{"compound": "ZrTiSe2Te2", "space_group": "P3m1, no. 156", "system": "+1% [11-20] uniaxial strain, lateral dimensions fixed", "method": "OFR2", "DOS within ~0.2 eV of EF [states/eV per atom]": 0.306}
{"compound": "Ca2Tl3Al", "space_group": "Cm, no. 8", "method": "r2SCAN", "mean Tl-site bond distance (CN = 10) [Å]": 3.297}
{"compound": "ScZr2Al", "space_group": "P4/mmm", "method": "HSE12s", "calculated band gap [eV]": 0.00}
{"compound": "La2TlO4F", "space_group": "C2/m, no. 12", "method": "SevenNet-0 (machine-learned potential)", "average volume per atom [Å³ per atom]": 15.1}
{"compound": "TiCrNiAl", "space_group": "F-43m, no. 216", "method": "r2SCAN", "wavenumber of the lowest-lying optical phonon at the Brillouin zone centre (negative if imaginary) [cm^-1]": 143.4}
{"compound": "HfCu3Se4", "space_group": "P-43m, no. 215", "method": "PBEsol", "bulk modulus [GPa]": 36}
{"compound": "ScAgGa", "space_group": "Imm2, no. 44", "method": "PBEsol", "bulk modulus [GPa]": 95}
{"compound": "CsRbAgCl7", "space_group": "I-4m2, no. 119", "method": "evGW@r2SCAN", "calculated band gap [eV]": 3.01}
{"compound": "As2OS2", "space_group": "P1", "method": "rMGGAC", "directionally averaged hole effective mass (harmonic mean) [m_0]": 0.579}
{"compound": "ZnSbO2F", "space_group": "P21/m, no. 11", "method": "rVV10", "wavenumber of the lowest-lying optical phonon at the Brillouin zone centre (negative if imaginary) [cm^-1]": 75.74}
{"compound": "Ir2CuAl4", "space_group": "R-3m", "method": "TM", "DOS within ~0.2 eV of EF [states/eV per atom]": 0.259}
{"compound": "wurtzite BeTe", "space_group": "P63mc, no. 186", "system": "biaxially strained by -1.2% in the (0001) plane", "method": "r2SCAN", "unit-cell edge length a [Å]": 3.941, "c [Å]": 6.614, "mass per unit volume [g/cc]": 5.099, "mean nearest-neighbour distance [Å]": 2.429, "shortest bond length from Be to its first coordination sphere [Å]": 2.429, "largest Be–ligand distance in the first coordination shell [Å]": 2.458, "experimental value": "unstrained BeTe (zincblende, F-43m): density 5.09 g/cm³ (calculated (X-ray) density)"}